First-principles data

crystal, system, method, remark, high-frequency dielectric constant along a, electronic dielectric constant ε∞ along b, optical-frequency dielectric constant for E ∥ c
rutile TiO₂ supercell (16 formula units) with 1 Y and 1 P substituting for Ti atoms, "lowest-energy arrangement identified, zero stress, space group P1, ideal rutile cell setting with a ≤ b", PBEsol, the same calculation in PBEsol on the r2SCAN+rVV10 structure missed its lab check; the rutile cell can't hold a distortion that may lower it, 6.18, 6.25, 7.43
"(Na, Nb) co-substituted perovskite CaTiO₃ (2 Na on Ca sites and 2 Nb on Ti sites per 8 formula units)", "single stress-free SQS cell, P1, axes apc ≤ bpc ≤ cpc", LDA, the same calculation in PBEsol on the r2SCAN+rVV10 structure missed its lab check, 6.10, 6.07, 5.93